First-principles data

r2SCAN+rVV10 predicts that the reaction Hf-O + H2S → Hf-SH + H-O of one molecule with one Hf-O bond in HfSiO4 glass (at one 2 Å bond picked for a low transition state, with the attacked Hf bonded to 6 O, and the leaving O to 1 Si and 1 Hf at an angle of 164° to the bond, in the product) (remark: a learned potential made the glass; other bonds change too; the attacked bond doesn't fully break) has a r(Hf_attacked–O_leaving) of 2.40 Å, a Hf···S separation of the attacked centre and the guest molecule's S of 2.78 Å, a S(molecule)–H(transferred) distance of 3.21 Å and a distance between the leaving O and the transferred H of 0.98 Å.